First-principles data

YAlO3 in Pnma, -1.6% biaxial strain in the (001) plane / PET-MAD-S 1.6 (machine-learned potential) / strain energy Es: 6.303 meV/atom / average in-plane stress (tensile positive): -6.368 GPa
Pb4SnS4Se in R-3m, -1% biaxial strain in the (0001) plane / DFT-PBEsol / strain energy Es: 1.313 meV/atom / average in-plane stress (tensile positive): -0.821 GPa
beta-gallium nitride, +0.75% [111] uniaxial strain / PET-OMat-S (machine-learned potential) / strain energy Es: 0.614 meV/atom / uniaxial normal stress (compression negative): 2.383 GPa
Ge1 O8 Si2 Ti1 in Immm, #71, (001) plane strained biaxially by +0.8% / r2SCAN+D3(BJ) / strain energy Es: 2.841 meV/atom / average in-plane stress (tensile positive): 6.392 GPa
RbHS in Cmcm, +2% biaxial strain in the (001) plane, other dimensions held / r2SCAN+D3(BJ) / strain energy Es: 1.920 meV/atom / average in-plane stress (tensile positive): 0.587 GPa
1T-tin disulfide, (0001) plane strained biaxially by -1.5% / r2SCAN+D3(BJ) / strain energy Es: 5.616 meV/atom / average in-plane stress (tensile positive): -2.624 GPa
Ga1 In2 Na3 O6 in P-31m, #162, +1% [0001] uniaxial strain / MACE-MPA-0 (machine-learned potential) / strain energy Es: 0.741 meV/atom / uniaxial normal stress (compression negative): 1.891 GPa
delafossite silver indium oxide in R-3m, #166, +1% [11-20] uniaxial strain / MACE-MPA-0 (machine-learned potential) / strain energy Es: 0.507 meV/atom / uniaxial normal stress (compression negative): 1.038 GPa
Zr3N4 in R-3m, +1.6% biaxial strain in the (0001) plane / PET-OMAD-S (machine-learned potential) / strain energy Es: 8.774 meV/atom / average in-plane stress (tensile positive): 6.946 GPa
reidite (zirconium silicate), (001) plane strained biaxially by +2.4% / rigid-ion Morse (force field) / strain energy Es: 20.39 meV/atom / average in-plane stress (tensile positive): 13.03 GPa
Br1 Cl1 H2 K4 in P2/m, #10, (001) plane strained biaxially by +1.5% / r2SCAN+D4 / strain energy Es: 1.033 meV/atom / average in-plane stress (tensile positive): 0.384 GPa
Ge3 Si6 Sn1 in R3m, #160, (0001) plane strained biaxially by +1.2% / r2SCAN+SOC / strain energy Es: 3.760 meV/atom / average in-plane stress (tensile positive): 2.212 GPa
C3 Ge1 Si4 in P-43m, #215, (001) plane strained biaxially by +0.5% / PET-OMAD-S (machine-learned potential) / strain energy Es: 0.541 meV/atom / average in-plane stress (tensile positive): 1.342 GPa
Au1 H5 Rb2 in I4mm, #107, (001) plane strained biaxially by +1.2% / DFT-r2SCAN / strain energy Es: 0.383 meV/atom / average in-plane stress (tensile positive): 0.256 GPa
Al1 Ga1 In2 P4 in Pm, #6, -1% [010] uniaxial strain / DFT-r2SCAN / strain energy Es: 0.809 meV/atom / uniaxial normal stress (compression negative): -1.132 GPa
M'-type yttrium tantalate, (010) plane strained biaxially by -1% / r2SCAN+SOC / strain energy Es: 2.828 meV/atom / average in-plane stress (tensile positive): -3.738 GPa
Ga1 In3 Se2 Te2 in R3m, #160, [1-100], [11-20] shear strain component = +2.25% / PET-MAD-S 1.6+D3(BJ) (machine-learned potential) / strain energy Es: 0.941 meV/atom / τ_shear: 0.464 GPa
aluminum, [001], [110] shear strain component = +3.38% / SevenNet-0 (machine-learned potential) / strain energy Es: 1.408 meV/atom / τ_shear: 0.807 GPa
MgZn7O8 in P3m1, +1.5% biaxial strain in the (0001) plane / DFT-r2SCAN / strain energy Es: 3.548 meV/atom / average in-plane stress (tensile positive): 3.161 GPa
Bi2 S6 Sr1 in P-31m, #162, +2% [1-100] uniaxial strain / r2SCAN+SOC / strain energy Es: 1.008 meV/atom / uniaxial normal stress (compression negative): 0.546 GPa
strontium carbonate in R3m, #160, -1.5% [0001] uniaxial strain / SCAN / strain energy Es: 0.685 meV/atom / uniaxial normal stress (compression negative): -0.655 GPa
Li4 Sb2 Sr1 in R-3m, #166, [1-100], [0001] shear strain component = +3% / PET-OMat-S (machine-learned potential) / strain energy Es: 1.235 meV/atom / τ_shear: 0.550 GPa
CaC2-type barium peroxide, -3% [100] uniaxial strain / PET-MAD-S 1.6 (machine-learned potential) / strain energy Es: 4.831 meV/atom / uniaxial normal stress (compression negative): -3.103 GPa
Mo1 O6 Ti1 V2 in R3, #146, biaxially strained by +2.4% in the (11-20) plane, cell otherwise fixed / DFT-PBEsol (remark: doubtful: two programs disagree under PBEsol) / strain energy Es: 18.04 meV/atom
Cs1 S2 Sc1 in P6_3/mmc, #194, -3% [1-100] uniaxial strain / rVV10 / strain energy Es: 5.429 meV/atom / uniaxial normal stress (compression negative): -2.226 GPa
Cd1 Mg2 Se4 Zn1 in Cm, #8, (001) plane strained biaxially by -1.6% / DFT-r2SCAN / strain energy Es: 3.036 meV/atom / average in-plane stress (tensile positive): -1.185 GPa
Ga1 S1 Se1 Tl1 in P6_3mc, #186, (0001) plane strained biaxially by +1.2% / SCAN+rVV10 / strain energy Es: 2.152 meV/atom / average in-plane stress (tensile positive): 1.123 GPa
Mg2AgInSe4 in I-42m, +1.5% biaxial strain in the (100) plane / PET-OMat-S (machine-learned potential) / strain energy Es: 1.495 meV/atom / average in-plane stress (tensile positive): 0.567 GPa
double perovskite strontium aluminum tantalate in Fm-3m, #225, -2.4% [001] uniaxial strain / DFT-r2SCAN / strain energy Es: 6.091 meV/atom / uniaxial normal stress (compression negative): -7.146 GPa
Al1 In1 Mg1 Te4 in I-4, #82, -1% [100] uniaxial strain / DFT-PBEsol / strain energy Es: 0.241 meV/atom / uniaxial normal stress (compression negative): -0.232 GPa
wurtzite ZnS in P63mc, +2.25% shear strain between [0001] and [11-20] / DFT-r2SCAN / strain energy Es: 0.887 meV/atom / τ_shear: 0.655 GPa
indium tantalate in Cmmm, #65, [010], [100] shear strain component = +1.5% / BLYP / strain energy Es: 0.242 meV/atom / τ_shear: 0.402 GPa